DFT (r2SCAN) predicts that an O atom (bonded to 2 In, 1 Ga and 1 Zn; 3.39 Å from the defect) at an O vacancy holding one H (charge -1; as H on metal; the missing O was bonded to 1 In, 1 Ga and 2 Zn; nearest metals Ga at 1.5 Å, In at 1.9 Å, Zn at 2.2 Å, In at 3.0 Å and In at 3.6 Å) in amorphous indium gallium zinc oxide with an atomic ratio of In:Ga:Zn = 2:1:2 (remark: not checked against measurements; a learned potential made the glass; metals trap two of the electrons, and in HSE06 such forms are almost never as stable as charge +1; without the cell's charged background, about 0.2 eV higher per unit of positive charge; with the core hole its sign may differ) has an initial-state O 1s binding-energy shift (relative to its element's mean in the defect-free film) of 0.24 eV and an initial-state O 1s binding-energy shift (relative to the same atom without the defect) of 0.29 eV. DFT (r2SCAN) gives an O atom (neighbours Ga at 1.84 Å (which has 5 O), Zn at 1.97 Å (5 O), In at 2.17 Å (6 O), In at 2.20 Å (4 O); 3.68 Å from the defect) at an O vacancy holding one H (charge -1; as H on metal; the missing O was bonded to 3 In; nearest metals In at 1.8 Å, In at 1.9 Å, In at 2.1 Å, Ga at 3.5 Å and In at 3.7 Å) in amorphous indium gallium zinc oxide with an atomic ratio of In:Ga:Zn = 3:1:1 (remark: not checked against measurements; a learned potential made the glass; it may ionize in a larger cell; metals trap two of the electrons, and in HSE06 such forms are almost never as stable as charge +1; without the cell's charged background, about 0.2 eV higher per unit of positive charge; with the core hole its sign may differ) an initial-state O 1s binding-energy shift (relative to its element's mean in the defect-free film) of -0.09 eV and an initial-state O 1s binding-energy shift (relative to the same atom without the defect) of -0.53 eV. DFT (r2SCAN) predicts that an O atom (bonded to 3 In; 3.89 Å from the defect) at interstitial H (charge -1; as a hydroxyl; nearest metals Zn at 2.3 Å, In at 2.5 Å, In at 2.6 Å, In at 2.6 Å and In at 2.8 Å) in amorphous In-Ga-Zn oxide (In:Ga:Zn = 4:1:1) (remark: not checked against measurements; a learned potential made the glass; it may ionize in a larger cell; metals trap two of the electrons, and in HSE06 such forms are almost never as stable as charge +1; without the cell's charged background, about 0.2 eV higher per unit of positive charge; with the core hole its sign may differ) has an initial-state O 1s binding-energy shift (relative to its element's mean in the defect-free film) of -0.36 eV and an initial-state O 1s binding-energy shift (relative to the same atom without the defect) of 0.08 eV. DFT (r2SCAN) predicts that an O atom (bonded to 3 Ga; to 4 Ga without the defect; 2.54 Å from the defect) at an O vacancy (charge 0; the missing O was bonded to 3 Ga; nearest metals Ga at 1.5 Å, Ga at 1.6 Å, Ga at 2.2 Å, Ga at 3.4 Å and Ga at 3.5 Å) in amorphous Ga2O3 (remark: not checked against measurements; a learned potential made the glass; with the core hole its sign may differ) has an initial-state O 1s binding-energy shift (relative to its element's mean in the defect-free film) of -0.06 eV and an initial-state O 1s binding-energy shift (relative to the same atom without the defect) of -0.10 eV. DFT (r2SCAN) gives an O atom (bonded to 2 Ga and 1 Zn; 3.30 Å from the defect) at interstitial H (charge -1; as a hydroxyl; nearest metals Ga at 2.6 Å, Ga at 2.7 Å, Zn at 2.8 Å, In at 2.9 Å and In at 3.0 Å) in low-density amorphous structure of InGaZnO4 at 5.53 grams per cubic centimetre (remark: not checked against measurements; a learned potential made the glass; metals trap two of the electrons, and in HSE06 such forms are almost never as stable as charge +1; includes a lasting rearrangement of the glass; without the cell's charged background, about 0.2 eV higher per unit of positive charge; with the core hole its sign may differ) an initial-state O 1s binding-energy shift (relative to its element's mean in the defect-free film) of -0.11 eV and an initial-state O 1s binding-energy shift (relative to the same atom without the defect) of 0.16 eV. DFT (r2SCAN) predicts that an O atom (bonded to 4 Zn; 2.50 Å from the defect) at an O vacancy (charge +2; the missing O was bonded to 1 In and 3 Zn; nearest metals In at 2.1 Å, Zn at 2.3 Å, Zn at 2.5 Å, Zn at 2.8 Å and Ga at 3.4 Å) in amorphous In-Ga-Zn oxide (In:Ga:Zn = 1:1:2) (remark: not checked against measurements; a learned potential made the glass; without the cell's charged background, about 0.2 eV higher per unit of positive charge; with the core hole its sign may differ) has an initial-state O 1s binding-energy shift (relative to its element's mean in the defect-free film) of 0.52 eV and an initial-state O 1s binding-energy shift (relative to the same atom without the defect) of 0.53 eV. DFT (r2SCAN) predicts that an O atom (bonded to 3 In and 1 Ga; 2.82 Å from the defect) at an O vacancy (charge 0; the missing O was bonded to 3 In and 1 Ga; nearest metals In at 1.9 Å, In at 2.2 Å, In at 2.5 Å, Ga at 3.1 Å and Ga at 3.5 Å) in amorphous In-Ga oxide (In:Ga = 3:1) (remark: not checked against measurements; a learned potential made the glass; it may ionize in a larger cell; includes a lasting rearrangement of the glass; with the core hole its sign may differ) has an initial-state O 1s binding-energy shift (relative to its element's mean in the defect-free film) of 0.10 eV and an initial-state O 1s binding-energy shift (relative to the same atom without the defect) of -0.19 eV. DFT (r2SCAN) predicts that an O atom (bonded to 2 In and 1 Ga; 3.49 Å from the defect) at an O vacancy (charge 0; the missing O was bonded to 2 In and 2 Ga; nearest metals In at 2.0 Å, In at 2.0 Å, Ga at 2.1 Å, Ga at 2.5 Å and Ga at 3.1 Å) in amorphous indium gallium oxide with an atomic In:Ga ratio of 1:5 (remark: not checked against measurements; a learned potential made the glass; with the core hole its sign may differ) has an initial-state O 1s binding-energy shift (relative to its element's mean in the defect-free film) of -0.49 eV and an initial-state O 1s binding-energy shift (relative to the same atom without the defect) of -0.21 eV. DFT (r2SCAN) predicts that an O atom (bonded to 2 In and 1 Ga; 3.03 Å from the defect) at an O vacancy (charge 0; the missing O was bonded to 4 In; nearest metals In at 1.7 Å, In at 2.1 Å, In at 2.2 Å, In at 2.4 Å and Ga at 3.4 Å) in amorphous In-Ga-Zn oxide (In:Ga:Zn = 3:1:2) (remark: not checked against measurements; a learned potential made the glass; includes a lasting rearrangement of the glass; with the core hole its sign may differ) has an initial-state O 1s binding-energy shift (relative to its element's mean in the defect-free film) of 0.09 eV and an initial-state O 1s binding-energy shift (relative to the same atom without the defect) of 0.01 eV. DFT (r2SCAN) gives an O atom (bonded to 3 In; 3.54 Å from the defect) at interstitial H (charge -1; as a hydroxyl; nearest metals In at 2.6 Å, In at 2.6 Å, In at 2.8 Å, In at 2.9 Å and In at 3.0 Å) in amorphous indium gallium zinc oxide with an atomic ratio of In:Ga:Zn = 10:1:1 (remark: not checked against measurements; a learned potential made the glass; it may ionize in a larger cell; metals trap two of the electrons, and in HSE06 such forms are almost never as stable as charge +1; includes a lasting rearrangement of the glass; without the cell's charged background, about 0.2 eV higher per unit of positive charge; with the core hole its sign may differ) an initial-state O 1s binding-energy shift (relative to its element's mean in the defect-free film) of 0.00 eV and an initial-state O 1s binding-energy shift (relative to the same atom without the defect) of -0.09 eV. DFT (r2SCAN) gives an O atom (bonded to 2 In and 1 Zn; to 2 In and 2 Zn without the defect; 1.64 Å from the defect) at interstitial H (charge +1; as a hydroxyl; nearest metals Zn at 2.4 Å, In at 2.7 Å, In at 2.9 Å, In at 2.9 Å and In at 2.9 Å) in amorphous indium gallium zinc oxide with an atomic ratio of In:Ga:Zn = 5:1:3 (remark: not checked against measurements; a learned potential made the glass; includes a lasting rearrangement of the glass; without the cell's charged background, about 0.2 eV higher per unit of positive charge; with the core hole its sign may differ) an initial-state O 1s binding-energy shift (relative to its element's mean in the defect-free film) of -0.52 eV and an initial-state O 1s binding-energy shift (relative to the same atom without the defect) of -0.39 eV. DFT (r2SCAN) predicts that an O atom (bonded to 2 In and 1 Zn; 3.72 Å from the defect) at an O vacancy holding one H (charge +1; as H on metal; the missing O was bonded to 1 In, 1 Ga and 1 Zn; nearest metals Ga at 1.7 Å, Zn at 2.1 Å, In at 2.1 Å, In at 3.6 Å and In at 3.8 Å) in amorphous indium gallium zinc oxide with an atomic ratio of In:Ga:Zn = 2:1:1 (remark: not checked against measurements; a learned potential made the glass; without the cell's charged background, about 0.2 eV higher per unit of positive charge; with the core hole its sign may differ) has an initial-state O 1s binding-energy shift (relative to its element's mean in the defect-free film) of 0.02 eV and an initial-state O 1s binding-energy shift (relative to the same atom without the defect) of 0.24 eV.